{"compound": "BaLaMg2Rh", "space_group": "#123", "method": "DFT (r2SCAN)", "interband ε2 (0.5 eV)": 21, "interband ε2 (0.75 eV)": 18, "interband ε2 (1 eV)": 10, "interband ε2 (1.25 eV)": 11, "interband ε2 (1.5 eV)": 15, "interband ε2 (2 eV)": 13}
{"compound": "Ga2MgRuSr", "space_group": "#123", "method": "DFT (r2SCAN)", "interband ε2 (0.5 eV)": 0.80, "interband ε2 (0.75 eV)": 1.2, "interband ε2 (1 eV)": 1.5, "interband ε2 (1.25 eV)": 3.9, "interband ε2 (1.5 eV)": 7.0, "interband ε2 (2 eV)": 11}
{"compound": "HoPtGe2", "space_group": "Immm", "method": "DFT (r2SCAN)", "interband ε2 (0.5 eV)": 32, "interband ε2 (0.75 eV)": 27, "interband ε2 (1 eV)": 21, "interband ε2 (1.25 eV)": 16, "interband ε2 (1.5 eV)": 18, "interband ε2 (2 eV)": 20}
{"compound": "PtCu6Zn2", "space_group": "C2/m", "method": "DFT (r2SCAN)", "interband ε2 (3 eV)": 7.3, "interband ε2 (5 eV)": 6.5}
{"compound": "CuGe3Pt4Sr2", "space_group": "#115", "method": "DFT (r2SCAN)", "interband ε2 (3 eV)": 9.2, "interband ε2 (5 eV)": 5.5}
{"compound": "Pd4Si2Y", "space_group": "#136", "method": "DFT (r2SCAN)", "interband ε2 (0.5 eV)": 67, "interband ε2 (0.75 eV)": 54, "interband ε2 (1 eV)": 36, "interband ε2 (1.25 eV)": 26, "interband ε2 (1.5 eV)": 28, "interband ε2 (2 eV)": 13}
{"compound": "GaHfRh4Zn2", "space_group": "#123", "method": "DFT (r2SCAN)", "interband ε2 (0.5 eV)": 26, "interband ε2 (0.75 eV)": 25, "interband ε2 (1 eV)": 23, "interband ε2 (1.25 eV)": 22, "interband ε2 (1.5 eV)": 24, "interband ε2 (2 eV)": 18}
{"compound": "AuNb2", "space_group": "#139", "method": "DFT (r2SCAN)", "interband ε2 (0.5 eV)": 44, "interband ε2 (0.75 eV)": 42, "interband ε2 (1 eV)": 43, "interband ε2 (1.25 eV)": 40, "interband ε2 (1.5 eV)": 39, "interband ε2 (2 eV)": 26}
{"compound": "Sr3Cu4Zn4", "space_group": "Immm", "method": "DFT (r2SCAN)", "interband ε2 (3 eV)": 4.9, "interband ε2 (5 eV)": 2.8}
{"compound": "GaGeLaSr", "space_group": "#38", "method": "DFT (r2SCAN)", "interband ε2 (3 eV)": 12, "interband ε2 (5 eV)": 8.1}
{"compound": "GaIrLi2", "space_group": "#216", "method": "DFT (r2SCAN)", "interband ε2 (0.5 eV)": 20, "interband ε2 (0.75 eV)": 28, "interband ε2 (1 eV)": 40, "interband ε2 (1.25 eV)": 28, "interband ε2 (1.5 eV)": 20, "interband ε2 (2 eV)": 16}
{"compound": "AlLaMgNi", "space_group": "#36", "method": "DFT (r2SCAN)", "interband ε2 (0.5 eV)": 54, "interband ε2 (0.75 eV)": 42, "interband ε2 (1 eV)": 33, "interband ε2 (1.25 eV)": 28, "interband ε2 (1.5 eV)": 26, "interband ε2 (2 eV)": 26}
{"compound": "As3GeSe4Y8", "space_group": "#166", "method": "DFT (r2SCAN)", "interband ε2 (0.5 eV)": 1.6, "interband ε2 (0.75 eV)": 0.57, "interband ε2 (1 eV)": 0.68, "interband ε2 (1.25 eV)": 0.74, "interband ε2 (1.5 eV)": 1.3, "interband ε2 (2 eV)": 4.9}
{"compound": "MoZn5Zr6", "space_group": "#65", "method": "DFT (r2SCAN)", "interband ε2 (0.5 eV)": 47, "interband ε2 (0.75 eV)": 33, "interband ε2 (1 eV)": 30, "interband ε2 (1.25 eV)": 28, "interband ε2 (1.5 eV)": 25, "interband ε2 (2 eV)": 26}
{"compound": "NbPd2Zr3", "space_group": "#123", "method": "DFT (r2SCAN)", "interband ε2 (0.5 eV)": 101, "interband ε2 (0.75 eV)": 84, "interband ε2 (1 eV)": 58, "interband ε2 (1.25 eV)": 39, "interband ε2 (1.5 eV)": 29, "interband ε2 (2 eV)": 17}
{"compound": "Ca2Au6Si3", "space_group": "P-62m", "method": "DFT (r2SCAN)", "interband ε2 (3 eV)": 6.6, "interband ε2 (5 eV)": 6.5}
{"compound": "Ag2Pt3Sr", "space_group": "#191", "method": "DFT (r2SCAN)", "interband ε2 (3 eV)": 11, "interband ε2 (5 eV)": 4.4}
{"compound": "La2CSe", "space_group": "R-3m", "method": "DFT (r2SCAN)", "interband ε2 (3 eV)": 4.8, "interband ε2 (5 eV)": 7.7}
{"compound": "CuMg3Pt2", "space_group": "#65", "method": "DFT (r2SCAN)", "interband ε2 (3 eV)": 6.8, "interband ε2 (5 eV)": 4.2}
{"compound": "LuNi7O12", "space_group": "#204", "method": "r2SCAN+U", "interband ε2 (0.5 eV)": 24, "interband ε2 (0.75 eV)": 15, "interband ε2 (1 eV)": 9.0, "interband ε2 (1.25 eV)": 10, "interband ε2 (1.5 eV)": 8.4, "interband ε2 (2 eV)": 5.9}
{"compound": "CoPt", "space_group": "#12", "method": "DFT (r2SCAN)", "interband ε2 (0.5 eV)": 63, "interband ε2 (0.75 eV)": 54, "interband ε2 (1 eV)": 48, "interband ε2 (1.25 eV)": 44, "interband ε2 (1.5 eV)": 41, "interband ε2 (2 eV)": 27}
{"compound": "Mg3Sn5", "space_group": "#123", "method": "DFT (r2SCAN)", "interband ε2 (3 eV)": 9.7, "interband ε2 (5 eV)": 2.0}
{"compound": "Mg2NiSi2", "space_group": "#12", "method": "DFT (r2SCAN)", "interband ε2 (3 eV)": 21, "interband ε2 (5 eV)": 8.2}
{"compound": "MnRh3Zn3", "space_group": "R-3m", "method": "DFT (r2SCAN)", "interband ε2 (0.5 eV)": 55, "interband ε2 (0.75 eV)": 33, "interband ε2 (1 eV)": 22, "interband ε2 (1.25 eV)": 20, "interband ε2 (1.5 eV)": 20, "interband ε2 (2 eV)": 24}